Computed values

HgS2Zr (space group R-3m)
functional: GW (G0W0 from r2SCAN)
computed lowest direct band-gap energy E_dir: 1.548 eV

Sn2Ge3SeTe4 (space group R3m)
functional: r2SCAN+rVV10
computed lowest direct band-gap energy E_dir: 0.637 eV

LaAuAsH (space group P3m1)
functional: sX-LDA
computed lowest direct band-gap energy E_dir: 0.625 eV

ordered Ga0.25Al0.75P0.5As0.5 (space group P3m1)
functional: HSE06 hybrid DFT
computed lowest direct band-gap energy E_dir: 2.148 eV

K2CdGeSe4, (100) film, about 8 Å thick (on the ordered crystal's own axes)
functional: HSE06 hybrid DFT
computed lowest direct band-gap energy E_dir: 2.543 eV

ordered AlP0.25As0.25Sb0.5 (space group Cm), (010) surface plane, 6.2 Å film
functional: HSE06 hybrid DFT
computed lowest direct band-gap energy E_dir: 0.784 eV

H2INa (space group P2_1/m), two-dimensional (2D) nanosheet, 2 layers
functional: HSE06+D3
remark: doubtful: the cell may not be fully relaxed
computed lowest direct band-gap energy E_dir: 5.502 eV

ordered Hf0.5Zr0.5SSe (space group P2_1/m)
functional: r2SCAN+D3(BJ)-ATM
computed lowest direct band-gap energy E_dir: 1.013 eV